Calculated properties

Crystal  Symmetry  Case  Functional  Remark  Result
the reaction Mo(CO)2* → Mo(CO)* + CO* on Mo(110) precovered with 10.7 N per nm²  -  1.12 nm² cell  RPBE//rev-vdW-DF2  the surface itself rearranges; the layer has a lower arrangement that the search missed; the barrier may be too high, as the path starts above the reactants' lowest state; the layer rearranges into a higher form than its reference, and a lower one may exist  forward activation barrier from the adsorbed reactant 1.70 eV; activation energy of the reverse reaction from the separately adsorbed products 2.20 eV
C  Fd-3m  recoiling C atom, bonded to 4 C, 184-atom cell at 0 K, kicked about 3° off [111], 3° from pointing at a bonded neighbour, on a line that passes 0.1 Å from the C atom 1.5 Å ahead  r2SCAN molecular dynamics  not checked against measurements  displacement threshold Td for residual damage of any type 34.2 eV; displacement threshold Td for generating any Frenkel pair 34.2 eV
one Cs atom on a perfect GaS monolayer without a substrate  -  -  RPBE on r2SCAN+rVV10 geometries  the same calculation in r2SCAN+rVV10 missed its lab check  E_ads at the most favorable site, referenced to the isolated atom, positive for binding 0.93 eV; energy of the transition state for crossing the sheet, with the free atom as zero 4.86 eV
silanol-terminated (101) alpha-cristobalite SiO2 with 4.9 Q³ Si-OH sites per nm²  -  ordered monolayer of the silanetriol C11H27NO3Si (O-H* + R-Si(OH)3 → O-Si(OH)2R* + H2O, R = 11-aminoundecyl)  optB88-vdW on rev-vdW-DF2 geometries  not checked against measurements; the silanes aren't cross-linked; a small difference, which magnifies errors  ΔE_rxn per additional molecule for a coverage change from 2.45 to 4.90 nm⁻² (exothermic if negative) -2.0 eV
one K atom on suspended single-layer 1T-HfS2 with a closest-spaced pair of V_S, one per face  -  where it lands  r2SCAN+rVV10  this method missed its lab check  magnitude of z relative to the sheet midplane 3.34 angstrom
gas-phase reaction SeClBr → SeCl + Br  -  -  a collision-limit estimate on CCSD(T)//PBE0-D3(BJ)  not checked against measurements  upper-bound log10 k(p→∞) at 200 °C, with k in s⁻¹ -6.0; upper-bound log10 k(p→∞) at 300 °C, with k in s⁻¹ -2.3; upper-bound log10 k(p→∞) at 400 °C, with k in s⁻¹ 0.3
gaseous GaMeCl⁻  -  singlet, anion of: chloro(methyl)gallium  ωB97X-D3(BJ)  -  Ga–C distance 2.075 angstrom; Ga–Cl distance 2.405 angstrom; C–Ga–Cl angle 93 deg
tungsten  Im-3m, No. 229  unsupported 0.67-nm-thick nanosheet with (110) faces, made, 3 atomic layers, with 7 H atoms/nm² adsorbed in an ordered layer on the top face, 300 K, current along [001]  PBEsol + non-self-consistent spin-orbit coupling on rescaled r2SCAN geometries  not checked against measurements  ballistic conductance per unit width at E − EF = -0.2 eV 10.1 G₀/nm; ballistic conductance per unit width at E − EF = -0.1 eV 9.78 G₀/nm; ballistic conductance per unit width at E − EF = +0.1 eV 8.23 G₀/nm; ballistic conductance per unit width at E − EF = +0.2 eV 8.71 G₀/nm
a-Ta2O5 with a surface OH coverage of 4.7 per nm²  -  reaction HfCl4 → HfCl3* + Cl*, 1.27 nm² cell, gas at 10 Pa  transition-state theory on HSE06-D3(BJ)//r2SCAN+rVV10  r2SCAN+rVV10 missed its lab check on sticking probabilities; an unconfirmed saddle; one patch of a glass that a learned potential made; the product can fall back, so it assumes a further step that takes 1 s; the slab has a lower form; with estimated vibrations  log10 of the net rate per site in s⁻¹ at 150 °C, for this reaction in the absence of competing ones -0.9; log10 of the net rate per site in s⁻¹ at 250 °C, for this reaction in the absence of competing ones -0.9; log10 of the net rate per site in s⁻¹ at 350 °C, for this reaction in the absence of competing ones -0.9; log10 of the net rate per site in s⁻¹ at 450 °C, for this reaction in the absence of competing ones -0.9
SiC  F-43m  recoiling C atom, bonded to 4 Si, 184-atom cell at 0 K, kicked about 3° off [-1-1-1], 3° from pointing at a bonded neighbour, on a line that passes 0.1 Å from the Si atom 1.9 Å ahead, one trajectory after a recoil of 46.9 eV  HSE06 on r2SCAN geometries  not checked against measurements  maximum potential energy along the trajectory relative to the perfect crystal 38.42 eV
V_O containing one H in amorphous In_4Ga_2Zn_3O_x  -  -  DFT-r2SCAN  a learned potential made the glass; not checked against measurements; in r2SCAN it would probably ionise first at some sites  SD over sites of the lowest one-hop barrier from H on a metal to a hydroxyl, charge state +1 0.22 eV; standard deviation over sites of the lowest single-hop migration barrier for H moving between metal atoms, charge state +1 0.55 eV
non-polar orthorhombic (Pbcn) HfO2 with Ta on 12.5% of the cation sites and N on 6.25% of the anion sites  -  stress-free, one quasi-random Hf28Ta4O60N4 cell  DFT (LDA)  not checked against measurements  ΔE vs. Pca2_1 115.5 meV per formula unit
gaseous Ru(PhEt)(C4H6)  -  name: (butadiene)(ethylbenzene)ruthenium  ωB97X-D3(BJ)  -  ZPE correction 6.799 eV
Cl atom elimination from AsFCl2 upon gas-phase electron capture to leave the AsFCl⁻ anion  -  -  r2SCAN-D4//ωB97X-D3(BJ)  not checked against measurements  thermochemical onset at 0 K 2.02 eV
YF3 surface with (010) orientation  -  reaction Y* + 3 F* + TMEDA(g) → Y vacancy + YF3(TMEDA)(g) (TMEDA = tetramethylethylenediamine) at a top Y atom (originally bonded to 8 F), 1.66 nm² cell  HSE06-D3(BJ)//r2SCAN+rVV10  not checked against measurements  net reaction energy per atom removed 3.76 eV
bond cleavage in gaseous BClI⁻ yielding BI⁻ and a neutral Cl atom  -  -  ωB97M-V//ωB97X-D3(BJ)  not checked against measurements  dissociation energy D_0 4.89 eV
In-Ga-O in the amorphous phase (In:Ga at. ratio 1:1)  -  O atom (bonded to 3 Ga; 2.64 Å from the defect) at interstitial H (charge +1; as a hydroxyl; nearest metals Ga at 2.5 Å, Ga at 2.7 Å, In at 2.7 Å, In at 2.7 Å and Ga at 2.8 Å)  HSE06 on r2SCAN geometries  such values missed their lab check; a learned potential made the glass  C_Q(¹⁷O) 6.10 MHz
tetragonal (P42/nmc) Hf0.5Zr0.5O2 doped with 6.25 at.% Si (cation basis)  -  clamped to the polar phase's (111) plane at +1% biaxial strain, in its own lowest orientation, one quasi-random Hf15Zr15Si2O64 cell  DFT-PBEsol  the same calculation in r2SCAN+rVV10 missed its lab check; the monoclinic phase is strongly distorted; the tetragonal cell is distorted, and is tetragonal only on average  excess energy over the monoclinic thin film -54.0 meV per formula unit
native oxide of molybdenum, modeled as amorphous MoO3 with 4.1 OH per nm²  -  reaction O-[C3H9Si]* + HfCl4 → O-HfCl3* + [C3H9Si]Cl at a full inhibitor layer of (dimethylamino)trimethylsilane (bound by SiMe3(NMe2) + H* → SiC3H9* + C2H7N; 2.7 per nm²), 1.46 nm² cell  r2SCAN+rVV10  not checked against measurements; an unconfirmed saddle; one patch of a glass that a learned potential made  ΔE‡ relative to the separated reactants 0.50 eV; activation barrier from the adsorbed state 1.50 eV
Al-doped rutile TiO2 with 1 Al replacing Ti and 1 interstitial H per 8 formula units  -  lowest arrangement found, (001) film at 0% biaxial strain, space group P1, the ideal rutile cell's axes a ≤ b  DFT (LDA)  not checked against measurements; undoped rutile TiO2 comes out much too soft; includes local shifts around the defects  site-averaged Ti polar displacement δa 0.029 angstrom; polar displacement parallel to b averaged over titanium sites 0.008 angstrom; average polar displacement of Ti along c 0.046 angstrom; ionic polarisation (point-charge model, formal valences) 8.9 μC/cm²
vacancy on the Se site of free-standing puckered single-layer SnSe  -  -  rev-vdW-DF2  one charge is never the lowest in HSE06 (negative U); such values missed their lab check  transition level ε(-/0) measured from the VBM 0.96 eV; transition level ε(-/0) measured down from the CBM 0.05 eV; ε(0/-1) vs. vacuum -3.57 eV
L21 AlVNi2  -  r2SCAN structure  LAK + Boltzmann transport with a constant mean free path  the same calculation in r2SCAN missed its lab check; the lattice has imaginary phonons at 295 K in one or more functionals  ordinary RH (295 K, B → 0) 2.56 ×10⁻¹⁰ m³/C
otherwise H-saturated Ge(001)(2×1)  -  reaction SiH3* + H* → SiH2* + H2(g) (elimination from an adsorbed fragment; the group's H leaves with the other site's H) at neighbouring atoms of two dimers in one row (Ge-SiH3 and Ge-H), 2.56 nm² cell  rev-vdW-DF2//r2SCAN+rVV10  not checked against measurements; may be too high, as the path was followed without spin; the path's product lies well above the lowest  ΔE‡_rev (adsorbed products) 0.41 eV
Si–H oxidation in Si(SiH3)(SnH3)(OH)–H (SiGeSn model cluster) by HO2⁻(aq)  -  3 further explicit waters, etchant at 1 mol/L, multistep oxidation  ωB97M-V/C-PCM//B3LYP-D4  this method missed its lab check  G_rel of the reactant complex (RC) at 25 °C, with the infinitely separated reactants set to zero -18.6 kJ mol⁻¹; relative Gibbs energy of TS1 (Si-O formation, 25 °C, separated reactants taken as zero) 16.6 kJ mol⁻¹; free energy of the adduct intermediate relative to the isolated reactants at 25 °C -10.9 kJ mol⁻¹; free energy of the product complex with respect to the isolated reactants at 25 °C -450.9 kJ mol⁻¹